According to r2SCAN+D3(BJ), a neutral B interstitial in Hf2WIrO8 [Cmmm] (24-atom cell) has a calculated E$_{LUMO}$ − E$_{HOMO}$ of 0.000 eV.
At the r2SCAN level, a neutral Cd vacancy (next to 1 O) in Cd2OS [P3m1] (36-atom cell) shows a calculated E$_{LUMO}$ − E$_{HOMO}$ of 0.000 eV.
According to LDA, a neutral Al$_\text{P}$ center (next to 1 Al and 3 In) in In$_{2}$Al$_{5}$P$_{3}$Sb$_{4}$ [Cm, monoclinic] (42-atom simulation cell) has a calculated E$_{LUMO}$ − E$_{HOMO}$ of 0.000 eV.
According to DSH, Rb$_{5}$CoTeO$_{2}$ [P4/mmm, tetragonal] has a calculated E$_{LUMO}$ − E$_{HOMO}$ of 1.568 eV and a maximum local spin moment of 2.332 μB.